crystal & symmetry & system & method & remark & absorption onset (α = 1 μm⁻¹) [eV] \\
\hline
cubic CsFeO$_{2}$ & - & - & r2SCAN+U with independent particles and r2SCAN+U's gap, where absorption reaches 1 per μm & by direct transitions alone, 0.05 eV above the indirect gap & 3.97 \\
orthorhombic perovskite CaMnO$_{3}$ & - & gap: own, wavelength: 589, thickness: 30 & r2SCAN with independent particles and r2SCAN's gap, where absorption reaches 1 per μm & by direct transitions alone, 0.12 eV above the indirect gap & 1.50 \\
NiTe2O5 & Pnma & - & r2SCAN+U with independent particles and r2SCAN+U's gap, where absorption reaches 1 per μm & - & 3.16 \\
kesterite-type Cu$_{2}$GeS$_{4}$Zn & - & gap: own, wavelength: 589, thickness: 500 & r2SCAN with independent particles and r2SCANh's gap, where absorption reaches 1 per μm & - & 1.91 \\
Ag$_{2}$GeHgS$_{3}$Te & P1 & gap: own, wavelength: 2000, thickness: 500 & r2SCAN with independent particles and r2SCANh's gap, where absorption reaches 1 per μm & - & 1.41 \\
O$_{6}$Sr$_{2}$TaTm & Imm2 & gap: G0W0, wavelength: 193, thickness: 500 & r2SCAN with independent particles and G0W0's gap, where absorption reaches 1 per μm & 0.37 eV above the gap & 6.18 \\
SnGeO4 & I41md & - & r2SCAN with independent particles and HSE06's gap, where absorption reaches 1 per μm & 0.76 eV above the gap & 3.82 \\
In$_{2}$O$_{7}$V$_{2}$ & C2/m & - & an independent-particle absorption spectrum (r2SCAN, shifted to HSE06's gap) & by direct transitions alone, 0.19 eV above the indirect gap & 2.27 \\